DFT results

* bare TiN(100) surface, inhibitor layer of butanoic acid (bound by nPrCOOH → C4H7O2* + ½ H2), 1.78 nm² slab cell, inhibitor loading 0.6 molecules/nm²: r2SCAN+rVV10 (remark: its electronic state is in doubt) work function 2.82 eV
* a-Si$_{3}$N$_{4}$ surface bearing 4.3 NH$_{2}$ groups and 4.3 NH groups per nm², reaction N-H* + HfCp(NMe2)3 → N-Hf(C5H5)(NMe2)2* + HNMe2 (HfCp(NMe2)3 = (cyclopentadienyl)tris(dimethylamido)hafnium) at a full inhibitor layer of 2,2,6,6-tetramethyl-3,5-heptanedione (enol) (bound by Hthd + NH2* → C11H19O2* + NH3; 1.7 per nm²), less one molecule per cell,, lateral cell area: 1.16 nm²: r2SCAN+rVV10 (remark: not checked against measurements; its edge-sharing tetrahedra may be unusually reactive; one patch of a glass that a learned potential made; the reference layer relaxed to a lower form; the slab has a lower form) transition-state energy (relative to the separated reactants) 0.06 eV, activation barrier (from the adsorbed state) 1.00 eV, shift of the transition-state energy by the inhibitor (inhibited less uninhibited surface, each at its best site) 0.54 eV, reaction energy (from the separated reactants to the adsorbed products) -0.33 eV, reaction energy (from the separated reactants to the separated products) -0.50 eV
* the gas-phase ion-pair formation e⁻ + Ru(PhEt)(C4H6) → Ru(PhEt)⁻ + 1,3-C4H6⁺ + e⁻, PhEt: ethylbenzene, ligand: butadiene: ωB97M-V//ωB97X-D3(BJ) (remark: not checked against measurements) thermochemical threshold energy at 0 K 11.92 eV
* TiO$_{2}$:In (rutile, 2 In_Ti + 1 V_O in 12 f.u.), zero-stress geometry in Pm, lowest-energy atomic arrangement found, directions of the perfect rutile cell, taking a ≤ b: r2SCAN+rVV10 (remark: not checked against measurements; the rutile cell can't hold a distortion that may lower it; undoped rutile TiO2 comes out much too soft; includes local shifts around the defects) mean polar displacement of Ti along a 0.039 Å, mean polar displacement of Ti along b 0.039 Å, mean polar displacement of Ti along c 0.005 Å
* CO surface species on a CoSi$_{2}$(111) slab with silicon termination: detailed balance with unit sticking on rev-vdW-DF2 (remark: this method missed its lab check on binding energies) log10 of the desorption rate constant in s⁻¹ (200 °C) 0.5, log10 of the desorption rate constant in s⁻¹ (300 °C) 3.1, log10 of the desorption rate constant in s⁻¹ (400 °C) 5.0
* binding of the H$_{2}$PO$_{4}$⁻ anion to [Co(H$_{2}$O)$_{6}$]²⁺ yielding [Co(H$_{2}$PO$_{4}$)(H$_{2}$O)$_{5}$]⁺ + H$_{2}$O in water, ligand, in any protonation state: phosphate: r2SCAN-D4/SMD//B3LYP-D4 with 12 explicit outer waters (remark: the same calculation in ωB97M-V/SMD missed its lab check; the method's mean absolute error on like measurements is 1.9 log units) log10 of the binding constant at 25 °C 2.0
* reduced-density amorphous InGaZnO$_{4}$ (ρ = 5.53 g cm⁻³), O atom (neighbours Zn at 1.91 Å (which has 4 O), Ga at 1.92 Å (5 O), Zn at 2.00 Å (4 O), Ga at 2.09 Å (4 O); 2.44 Å from the defect) at interstitial H (charge -1; as H on metal; nearest metals Ga at 1.6 Å, Zn at 2.0 Å, Ga at 2.6 Å, Zn at 3.1 Å and In at 3.2 Å): LAK on r2SCAN geometries (remark: such values missed their lab check; a learned potential made the glass; usually not the lowest form at this charge) quadrupole coupling C_Q of ¹⁷O 2.45 MHz, field-gradient asymmetry η 0.19
* bare Ir(111) substrate, ordered monolayer of the phosphonic acid C8H19O3P (R-PO(OH)2 → RPO3H* + ½ H2, R = octyl), grafting density 3.93 molecules/nm², 1 per simulation cell: optB88-vdW on rev-vdW-DF2 geometries (remark: not checked against measurements; noisy by about 0.05 eV) work function of the uncoated surface 5.77 eV
* nitrogen vacancy (V_N) close to the interface of single-layer MoS$_{2}$ with h-BN, 1.8 Å into the h-BN from interface 1, total charge +2, reaction: H in the N vacancy → the vacancy + H on a nearby anion: HSE06+D3(BJ) (remark: one path at one site in one model; not checked against measurements) reaction energy (final less initial state) 0.64 eV
* LaPd$_{2}$Ga (Pnma), DFT structure at the r2SCAN level, a axis longest and c shortest: HSE06 + Boltzmann transport with a constant mean free path (remark: the same calculation in r2SCAN missed its lab check; a component's sign depends on the scattering that is assumed) ordinary weak-field Hall coefficient at 295 K (negative if electron-like) (field along a) 3.52 ×10⁻¹⁰ m³/C, ordinary weak-field Hall coefficient at 295 K (negative if electron-like) (field along b) -1.47 ×10⁻¹⁰ m³/C, ordinary weak-field Hall coefficient at 295 K (negative if electron-like) (field along c) 1.72 ×10⁻¹⁰ m³/C, ordinary weak-field Hall coefficient at 295 K (negative if electron-like) (averaged over directions) 1.26 ×10⁻¹⁰ m³/C
* Cu2ZrIn (Fm-3m), r2SCAN structure: r2SCAN + Boltzmann transport with a constant mean free path (remark: this method missed its lab check) apparent carrier density from the size of the mean Hall coefficient at 295 K 2.76 ×10²² cm⁻³, Hall mobility at 295 K per nm of mean free path 1.73 cm²/(V s)
* Cl at the Σ3 (112)[1-10] symmetric tilt grain boundary in fcc Cu, 1.6 solute atoms per nm²: GGA-PBEsol (remark: the same calculation in r2SCAN missed its lab check) segregation energy from its most stable site in bulk Cu (negative if bound) (most stable site) -0.52 eV
* the gas-phase dissociation Mn(EtCp) → Mn + EtCp: r2SCAN-D4//ωB97X-D3(BJ) (remark: not checked against measurements) bond dissociation energy at 0 K 2.76 eV
* Si (elemental silicon), $\mathrm{Pt_{Si}}$ defect: G₀W₀@r2SCAN + r2SCAN relaxation energies (remark: not converged with the cell's size; spin-orbit coupling matters here, and is left out; less sure for a partly filled d or f shell; not checked against measurements) transition level above valence band (+1/0) 0.52 eV, transition level above valence band (0/-1) 0.97 eV [measured: Si (Fd-3m): defect level above the valence band 0.32 eV (for Pt, donor, deep), defect level above the valence band 0.92 eV (for Pt, acceptor)]
* thermal ALD of CoSi on Co/Si-terminated CoSi(100) using CoCl$_{2}$(tmeda) followed by Si$_{2}$H$_{6}$, doses: 10 Pa for 2 s then 100 Pa for 10 s, with 5 s purges, tmeda: tetramethylethylenediamine: a mean-field microkinetic model on r2SCAN+rVV10//rev-vdW-DF2 (worse than guessing on published processes) (remark: this model missed its lab check; growth from the precursor alone may be false; the precursor already loosens a ligand as it lands; the model has no sink for the precursor's carbon, so any that stays limits growth; some by-products' volatility is assumed; the slab's lower magnetic state isn't used; self-limited growth, off the film's composition, with solid C favoured; the amount may depend on the film's assumed reach) net Co growth per cycle (400 °C) 14 atoms/nm², net Si growth per cycle (400 °C) 28 atoms/nm²
* H-for-Se substitution in a freestanding 1T-phase PtSe$_{2}$ monolayer: rev-vdW-DF2 (remark: depends on the cell's size; a lower bound, as the guest's own compounds aren't counted; not checked against measurements) formation energy when neutral (Pt-rich, with H from H2 gas) 1.37 eV, formation energy when neutral (Se-rich, with H from H2 gas) 1.81 eV
* AlH(CH$_{3}$)I surface species on an Al$_{3}$Ta(110) slab with aluminum termination: rev-vdW-DF2 zero-point energy change on adsorption 0.03 eV, net Bader charge on the adsorbate -0.78 e, work function change on adsorption (one adsorbate per 1.4 nm²) 0.25 eV, highest harmonic wavenumber of the adsorbate 3004 cm-1
* CCHC(C)O adsorbed on Ru(10-15): optB88-vdW//rev-vdW-DF2 (remark: the same calculation in rev-vdW-DF2 missed its lab check) formation energy (against CH4(g), H2O(g) and H2(g)) 3.98 eV
* the gas-phase dissociative ionization e⁻ + MoCpMe(CO)3 → MoMe(CO)3⁺ + Cp + 2 e⁻: B2GP-PLYP-D3(BJ)//ωB97X-D3(BJ) (remark: not checked against measurements) thermochemical threshold energy at 0 K 11.78 eV
* amorphous InGaZnO_x (In/Ga/Zn molar ratio 1/1/4), O atom (neighbours Ga at 1.84 Å (which has 3 O), Zn at 1.96 Å (4 O), In at 2.07 Å (6 O); 3.0 Å from the defect) at an O vacancy (charge 0; the missing O was bonded to 1 Ga and 2 Zn; nearest metals Zn at 1.5 Å, Ga at 1.6 Å, Zn at 1.8 Å, Zn at 3.4 Å and In at 3.6 Å): r2SCAN with half a core hole (remark: such values missed their lab check; a learned potential made the glass) shift of the onset of the O K-edge absorption (relative to the same atom without the defect) -0.85 eV, shift of the centroid of the O K-edge absorption (relative to the same atom without the defect) 0.07 eV
* InN (indium mononitride) (P6$_{3}$mc), I1-type BSF on (0001), at a hole carrier density n$_{h}$ of 10×10^20 cm^-3: LDA on r2SCAN geometries (remark: not checked against measurements) fault energy 33.5 mJ/m²
* RhIn$_{3}$ (P4$_{2}$/mnm), r2SCAN-relaxed structure: GGA-PBEsol ballistic conductance per area (across the (001) plane) 0.214 ×10¹⁵ S/m², ballistic conductance per area (across the (100) plane) 0.171 ×10¹⁵ S/m², ballistic conductance per area (across the (110) plane) 0.161 ×10¹⁵ S/m², ballistic conductance per area (across the (101) plane) 0.187 ×10¹⁵ S/m², ballistic conductance per area (across the (111) plane) 0.182 ×10¹⁵ S/m²
* Pd adatom on freestanding pristine h-BN monolayer, biaxially stretched by 2%: HSE06+rVV10 on r2SCAN+rVV10 geometries (remark: the same calculation in r2SCAN+rVV10 missed its lab check) binding energy (at its deepest site, against the free atom, positive if bound) 1.08 eV, energy relative to the free atom (at the transition state for passing through) 6.22 eV
* gaseous CH3CF(CH2)CH3: ωB97M-V//ωB97X-D3(BJ) (remark: not checked against measurements) adiabatic ionization energy (the cation is rearranged) 6.83 eV